Computed values

cubic MoF6 (Im-3m) by HSE → calculated band gap 6.09 eV
Rh5Pt4 (I4/mmm) by r²SCAN → calculated band gap 0.00 eV
Cu2SnTe3 (Imm2) by r²SCAN → calculated band gap 0.00 eV
LiCuF2 (R-3m) by HSE → calculated band gap 3.62 eV
RbK2TbV2O8 (P-3m1) by HSE (remark: 4f levels left out) → calculated band gap 4.98 eV
TlInS2-III (P63/mmc) by HSE → calculated band gap 0.88 eV [experiment: TlInS2 (C2/c): band gap = 2.2 eV (indirect)]
Nd3Mg4Ge (I4/mcm) by r²SCAN (remark: 4f levels left out) → calculated band gap 0.00 eV
Ra3TiTa4O15 (Pc) by r²SCAN → calculated band gap 2.94 eV